| formula | symmetry | method | density ρ [g/cm3] | E_hull (compound itself excluded from the hull) [meV per atom] | electronic density of states at the Fermi level N(EF) [per eV per atom] |
|---|---|---|---|---|---|
| Tm₇Ta₈VC₁₆ | #2 | DFT-r2SCAN | 12.01 | 37 | 0.21 |